DFT results

At the r²SCAN with HSE06 band edges level, ScP on AlN(0001) (remark: this method failed its lab check) shows a Schottky barrier height for electrons of 1.98 eV and a Schottky barrier height for holes of 3.63 eV.